DFT results

orthorhombic CaHf₅O₁₁ in Cmcm was studied in r2SCAN meta-GGA, where its volume equals 14.2 Å³/atom.

Within BEEF-vdW against the same mixture relaxed again, cubic CoSbV in F4̄3m (compare: mixture) is found to have an E(compound) − E(competing-phase mixture) in BEEF-vdW of 68 meV/atom.

When Ni2O4Si (Fd-3m) is measured, the bulk modulus is 214 GPa (γ (spinel), 298 K, isothermal) and the shear modulus is 106 GPa (spinel, single crystal, 298 K). cubic Ni₂O₄Si in Fd3̄m was studied in HSE06 hybrid DFT, where its B (HSE06) equals 223 GPa, its shear modulus calculated with the HSE06 hybrid functional equals 109 GPa and its HSE06 Young's modulus equals 282 GPa.

rhombohedral KPt₂Se₃ in R3̄m was studied in r2SCAN's bands fitted to HSE06's (with spin-orbit coupling), where its Eg used (HSE06+SOC) equals 1.45 eV.

Within r2SCAN meta-GGA, rhombohedral Co₅GaMn₄ in R3̄m is found to have a crystallographic density Dx of 8.30 g/cm^3, a cohesive energy Ec of 4.10 eV atom⁻¹ and a DOS at the Fermi level of 0.70 per eV per atom.

orthorhombic Te₅Ti in Cmcm was studied in r2SCAN, for the best-conducting or the mean polarisation (remark: above a zero of ε1 at 0.26 eV that is too damped to count), where its lowest plasmon energy for the most conductive or the average polarisation equals 17.19 eV.

Within r2SCAN meta-GGA, the (100) surface of monoclinic CsS₂Sb in P2₁/c is found to have a surface energy γ of 0.08 J/m^2.

The (010) surface of LiSiON in Pca21 was studied in r2SCAN meta-GGA, where its ionization energy equals 5.89 eV.

Within r2SCAN meta-GGA, the (100) surface of cubic AlNb₆Sn in Pm3̄ is found to have a surface energy γ of 2.10 J/m^2.

monoclinic Cu₂Se₃Si in Cc was studied in r2SCAN meta-GGA, where its incompressibility equals 72 GPa.

hexagonal ReRu in P6̄m2 was studied in r2SCAN meta-GGA, where its shear modulus G equals 207 GPa and its modulus of elasticity equals 524 GPa.

Within r2SCAN meta-GGA, orthorhombic Ga₂O₂Sc₅ in Imma is found to have a crystallographic density Dx of 4.14 g/cm^3, an energy relative to the most stable decomposition products of 71 meV/atom, a cohesive energy Ec of 5.23 eV atom⁻¹ and a DOS at the Fermi level of 0.50 per eV per atom.